{"compound": "Ti3VC3N", "space_group": "R3m", "method": "GFN1-xTB (tight binding)", "V/N [Å³ per atom]": 9.1}
{"compound": "TiTaNbAl", "space_group": "F-43m", "method": "LDA", "density of states within about 0.2 eV of the Fermi energy [states/eV per atom]": 0.884, "Fermi velocity averaged over the Fermi surface [10⁵ m/s]": 2.981, "shear modulus (VRH average) [GPa]": 47.75, "Hill-averaged Young's modulus [GPa]": 131.0, "c11 [GPa]": 208.8, "c12 [GPa]": 150.4}
{"compound": "CuCdGaS3", "space_group": "Cm", "system": "+1.5% biaxial strain in the (001) plane", "method": "PET-OMAD-S (machine-learned potential)", "remark": "without LO-TO splitting", "top zone-centre optical mode [1/cm]": 359}
{"compound": "Ba3Cd3SbAs2H3", "space_group": "R3", "method": "PBEsol", "V/N [Å³ per atom]": 23.0}
{"compound": "NaPtAgGe2", "space_group": "I-4m2", "method": "SevenNet-0 (machine-learned potential)", "wavenumber of the lowest-lying optical phonon at the Brillouin zone centre (negative if imaginary) [1/cm]": -41.43}
{"compound": "ordered ZnSe0.6Te0.4", "space_group": "R3m", "method": "PBEsol", "wavenumber of the lowest-lying optical phonon at the Brillouin zone centre (negative if imaginary) [1/cm]": 31.41, "isotropic average of the lattice thermal conductivity tensor at 300 K [W/(m K)]": 9.938, "κ_lat ⊥ c at 300 K [W/(m K)]": 10.80, "average lattice thermal conductivity of the isotopically pure crystal at 300 K [W/(m K)]": 10.35}
{"compound": "CsKLi2ZrTe4", "space_group": "P2", "system": "on the lattice of CsKLi2ZrSe4", "method": "r2SCAN", "wavenumber of the lowest-lying optical phonon at the Brillouin zone centre (negative if imaginary) [1/cm]": 41.44, "average electronic part of the relative permittivity": 5.354, "directionally averaged long-wavelength refractive index": 2.314}
{"compound": "Ba2TeCl2", "space_group": "P-3m1", "method": "PBEsol", "CBM effective mass [m_e]": 0.59}
{"compound": "GaAs", "space_group": "P63/mmc", "method": "M06-SX", "remark": "doubtful", "Fermi velocity averaged over the Fermi surface [10⁵ m/s]": 11.50}
{"compound": "Rb2PoBr6", "space_group": "I4/m", "method": "SG4", "remark": "without LO-TO splitting", "top zone-centre optical mode [1/cm]": 175}
{"compound": "OsInOCl4", "space_group": "C2/m", "method": "rVV10", "wavenumber of the lowest-lying optical phonon at the Brillouin zone centre (negative if imaginary) [1/cm]": 42.22}
{"compound": "BaIn2O4", "space_group": "Fd-3m", "system": "at 4.5 GPa", "method": "r2SCAN", "remark": "without LO-TO splitting", "top zone-centre optical mode [1/cm]": 622}
{"compound": "CuSnTe2", "space_group": "R-3m", "method": "WC", "remark": "doubtful: it includes the strain energy of another functional's geometry", "formation energy from the elements [eV atom⁻¹]": -0.11}
{"compound": "Ti4HfRu", "space_group": "P4/mmm", "method": "PET-MAD-S 1.6 (machine-learned potential)", "B0 [GPa]": 103}
{"compound": "ZrAg5Sb", "space_group": "P4/mmm", "method": "HSE06", "B0 [GPa]": 78}
{"compound": "Ag2Ge2Si2As5P", "space_group": "P1", "method": "optB86b-vdW", "density of states within about 0.4 eV of the Fermi energy [states/eV per atom]": 0.189}
{"compound": "Co3TlAl2", "space_group": "P4/mmm", "method": "HSE12", "V/N [Å³ per atom]": 12.5}
{"compound": "AgAl4", "space_group": "P-6m2", "method": "HSEsol", "density of states within about 0.2 eV of the Fermi energy [states/eV per atom]": 0.310}
{"compound": "Ni5Si", "space_group": "Cmmm", "method": "PBEsol", "magnetization M [μB per atom]": 0.13}
{"compound": "TaV3Ga2C2", "space_group": "P3m1", "method": "r2SCAN", "density of states within about 0.2 eV of the Fermi energy [states/eV per atom]": 0.547}
{"compound": "LaAuPdIn", "space_group": "R3m", "method": "PET-OMat-S (machine-learned potential)", "remark": "without LO-TO splitting", "top zone-centre optical mode [1/cm]": 152}
{"compound": "TaPt2", "space_group": "Immm", "method": "PET-MAD-S 1.6 (machine-learned potential)", "B0 [GPa]": 219}
{"compound": "LaZrCo2", "space_group": "P4/mmm", "method": "r2SCAN", "formation energy from the elements [eV atom⁻¹]": 0.04}
{"compound": "ordered Sn0.5Ge1.5O3", "space_group": "R3", "method": "rVV10", "remark": "doubtful", "CBM effective mass [m_e]": 1.41}
{"compound": "NbVW", "space_group": "P-3m1", "method": "PBEsol", "V/N [Å³ per atom]": 15.3}
{"compound": "Li2InGaO4", "space_group": "I-4", "system": "pressurized to 12 GPa", "method": "PBEsol", "V/N [Å³ per atom]": 10.5}
{"compound": "Mg3SnTe4", "space_group": "I-42m", "method": "r2SCAN", "wavenumber of the lowest-lying optical phonon at the Brillouin zone centre (negative if imaginary) [1/cm]": 37.15}
{"compound": "CaN6", "space_group": "Fddd", "system": "with the lattice vectors of SrN6", "method": "HSE06", "average nearest-neighbour interatomic distance [Å]": 1.383, "mean Ca-site bond distance (CN = 8) [Å]": 2.710}
{"compound": "NaRhBr6", "space_group": "R-3", "method": "WC", "B0 [GPa]": 23}
{"compound": "ordered Si0.5Ge0.25Sn0.25", "space_group": "R-3m", "method": "HSE06", "remark": "doubtful", "calculated band gap Eg [eV]": 0.35}
{"compound": "aluminium sulphide (Al2S3)", "space_group": "C2/m", "method": "rSCAN", "remark": "doubtful: it includes the strain energy of another functional's geometry", "energy per atom referenced to the I41md structure [meV per atom]": 5.76}
{"compound": "HfMoS4", "space_group": "C2/c", "method": "r2SCAN", "density of states within about 0.4 eV of the Fermi energy [states/eV per atom]": 0.431}